DFT results

trigonal BaFeAtO6 in P312, #149 by HSE06 hybrid DFT => calculated band gap 2.01 eV
monoclinic silver gold sulfide AgAuS3 in P21/c, #14 by r2SCAN + SOC => r2SCAN gap with the coupling 1.00 eV
tetragonal intermetallic NiRhAl2 in P4/mmm, #123 by r2SCAN meta-GGA => states at the Fermi level per eV per atom of its element (Ni 3d) 0.64, states at the Fermi level per eV per atom of its element (Rh 4d) 0.67, states at the Fermi level per eV per atom of its element (Al 3p) 0.26
Ba2AuBi in Fm-3m by HSE06 hybrid DFT => calculated band gap 0.75 eV
hexagonal lanthanum rhodium antimonide LaRh6Sb4 in P-6m2, #187 by r2SCAN meta-GGA => mean Bader charge (La) 1.56 e, mean Bader charge (Rh) -0.47 e, mean Bader charge (Sb) 0.32 e
tetragonal intermetallic BaSr2LaPt in P4/mmm, #123 by r2SCAN meta-GGA => unscreened plasma energy of free electrons 2.29 eV, least unscreened plasma energy over polarisations 2.19 eV, lowest plasmon 8.14 eV, plasmonic quality −ε1/ε2 at 633 nm 0.25, sunlight absorbed by an opaque piece 46 %, daylight through a 10 nm film 41 %
orthorhombic intermetallic TbNiGa4 in Cmcm, #63 by r2SCAN meta-GGA => interband ε2 (3 eV) 18, interband ε2 (5 eV) 8.1
tetragonal tantalum gallium germanide Ta5GaGe2 in I4/mcm, #140 by r2SCAN meta-GGA => elastic constant (C11) 404 GPa, elastic constant (C12) 105 GPa, elastic constant (C13) 134 GPa, elastic constant (C33) 347 GPa, elastic constant (C44) 122 GPa, elastic constant (C66) 126 GPa
HfIrGe in P-62m by r2SCAN meta-GGA => interband ε2 (0.5 eV) 19, interband ε2 (0.75 eV) 31, interband ε2 (1 eV) 24, interband ε2 (1.25 eV) 21, interband ε2 (1.5 eV) 18, interband ε2 (2 eV) 19
triclinic intermetallic CsNaBi in P-1, #2 by r2SCAN + SOC => valence spin splitting 0.00 meV, valence spin splitting coefficient α 0.00 eV Å, conduction spin splitting 0.00 meV, conduction spin splitting coefficient α 0.00 eV Å
tetragonal calcium copper phosphide CaCu2P2 in I4/mmm, #139 by r2SCAN meta-GGA => mean Bader basin volume (Ca) 12.7 Å³, mean Bader basin volume (Cu) 12.8 Å³, mean Bader basin volume (P) 19.6 Å³
Ag4Zn7Ga in P-3m1 by r2SCAN meta-GGA => electrons per atom (filled shells, Ag 4d) 9.9, band centre from the Fermi level (filled shells, Ag 4d) -5.36 eV, electrons per atom (filled shells, Zn 3d) 10, band centre from the Fermi level (filled shells, Zn 3d) -7.81 eV, electrons per atom (filled shells, Ga 4s) 1.4, band centre from the Fermi level (filled shells, Ga 4s) -5.94 eV
Y2IrPt3Ge4 in P-4m2, 193Ir Mössbauer spectrum by r2SCAN meta-GGA => isomer shift against Ir metal (Ir) -0.72 mm/s
Y3Ni2Ge4 in C2/m by r2SCAN meta-GGA => permittivity at 633 nm (ε1) -0.17, permittivity at 633 nm (ε2) 12
NiMn3O8 in R-3m by HSE06 hybrid DFT => calculated least direct gap 2.68 eV
Ba2IrGa in R3m by r2SCAN+rVV10 => interband ε2 (3 eV) 6.8, interband ε2 (5 eV) 3.3